Simulation summary

r²SCAN+rVV10 gives tetragonal AlInP2(112) [zincblende (110)] with a hexagonal CuS(0001) overlayer (remark: this method failed a lab check: work of separation) a work of separation of 0.63 J/m².
DFT-r2SCAN gives the 189Os Mössbauer resonance in CsNaOsO4 (I-4) a quadrupole coupling (Os) of 14.01 mm/s, a field gradient Vzz (Os) of 19.7 ×10²¹ V/m² and a field gradient's asymmetry (Os) of 0.00.
DFT-r2SCAN gives the 197Au Mössbauer resonance in Y3Ir2AuIn3 (P-62m) a quadrupole splitting (Au) of 1.31 mm/s, a field gradient Vzz (Au) of 12.4 ×10²¹ V/m² and a field gradient's asymmetry (Au) of 0.00.
r²SCAN + SOC gives mobile holes (h⁺) in BaCuBi (P6_3/mmc) (remark: The undoped crystal's own electrons and holes change the coefficient by 10 μV/K or more up to 10²⁰ per cm³ at 300 K, up to 10²⁰ at 600 K and up to 10²⁰ at 900 K, and the second set's often at heavier doping and lower temperature too. Those values, of which some even have their sign reversed, hang on the overlap, and on giving electrons and holes the same relaxation time. r2SCAN can close a real gap) a Seebeck coefficient at 300 K (doping 1e+21 per cm³) of 15 μV/K.
r²SCAN with HSE06 band edges gives Sn on Mg's site in Mg6SnO8 (Fm-3m) (in the growth that favours it most) (remark: further charges may be stable; The perfect crystal gains by a distortion that a defect or a carrier set off in another calculation, so it is probably unstable at 0 K, and these numbers are for the undistorted form) a formation energy with Fermi level at valence band top (charge +1) of -0.69 eV.
r²SCAN + SOC gives Mn2RuIr9 (P4/mmm) a magnetic anisotropy constant of -7.07 MJ/m³ and a magnetic anisotropy energy of -3.7 meV per magnetic atom.
DFT-r2SCAN gives SrLa2Ga2 (P4/mbm) a field gradient Vzz (Sr) of 8.70 ×10²¹ V/m², a field gradient's asymmetry (Sr) of 0.00, a quadrupole coupling size (Sr) of 64.2 MHz and a highest NQR line (Sr) of 10.7 MHz.
r²SCAN + SOC gives electrons in MoTe2 (P21/m) (remark: The undoped crystal's own electrons and holes change the coefficient by 10 μV/K or more up to 10²⁰ per cm³ at 300 K, up to 10²¹ at 600 K and up to 10²¹ at 900 K, and the second set's often at heavier doping and lower temperature too. Those values hang on the overlap, and on giving electrons and holes the same relaxation time. r2SCAN can close a real gap) a Seebeck coefficient at 900 K (doping 1e+18 per cm³) of -4 μV/K and a Seebeck coefficient at 900 K (doping 1e+19 per cm³) of -4 μV/K.
r²SCAN with HSE06 band edges predicts that a substitutional antimony impurity at the germanium site (Sb_Ge) in Bi2GeO5 (Cmc2_1) (under the most favorable growth conditions for the defect) has a formation energy with Fermi level at valence band top (charge +1) of -0.82 eV, a formation energy with Fermi level at valence band top (charge 0) of 1.71 eV and a formation energy with Fermi level at valence band top (charge -1) of 3.40 eV.
r²SCAN with HSE06 band edges predicts that antisite barium on the yttrium sublattice (Ba_Y) in tetragonal barium yttrium tantalate (under the most favorable growth conditions for the defect) has a formation energy with Fermi level in mid gap of 0.67 eV.
r²SCAN+rVV10 with HSE06 band edges gives a substitutional fluorine impurity at the oxygen site (F_O) in C9H7NO4Zn (C2/c) (8f lattice site located at 0.06, 0.1, 0.57) a transition level below conduction band (0/-1) of 0.25 eV.
DFT-r2SCAN gives La8CoIr2 (C2/m) a field gradient Vzz (Ir) of -34.4 ×10²¹ V/m² and a field gradient's asymmetry (Ir) of 0.13.